Computed values

Compound	Space group	Case	Functional	Remark	E_surf [J m⁻²]
spinel CdIn2O4	Fd-3m, No. 227	(100) slab	r2SCAN	-	1.2
monoclinic La2Zr2O7	C2/m, No. 12	(021) slab	r2SCAN	-	0.8
wurtz-kesterite Cu2ZnSiS4	-	(010) slab	r2SCAN+rVV10	-	0.5
monoclinic AlGe3C3N	Pm, No. 6	(10-1) slab	r2SCAN	may be polar	2.4
GdPdSi3	P2/m	(111) surface	r2SCAN+rVV10	-	1.3
hexagonal TiCuSn	P6_3mc, No. 186	(0001) slab	r2SCAN+rVV10	-	1.6
HfZr2C2	C2/c	(10-1) surface	r2SCAN	-	1.8
monoclinic InV2O6	C2/m, No. 12	(10-1) slab	r2SCAN	-	0.7
monoclinic S2N2	P2_1/c, No. 14	(010) slab	r2SCAN+rVV10	-	0.2
defect chalcopyrite HgIn2Te4	-	(100) slab	r2SCAN+rVV10	-	0.5
tetragonal Fe8Al	I4/mmm, No. 139	(101) slab	r2SCAN	-	2.3
rhombohedral Nb8Fe	R-3, No. 148	(10-11) slab	r2SCAN+rVV10	-	2.7
Ni3Cu13	Amm2	(111) surface, no spin	r2SCAN	-	1.8
cubic Mg3ZnO4	Pm-3m, No. 221	(100) slab	r2SCAN	-	1.0
orthorhombic ScAsTe	Pnma, No. 62	(103) slab	r2SCAN+rVV10	-	0.8
PbMg(CO3)2	R-3	(10-14) surface	r2SCAN+rVV10	-	0.5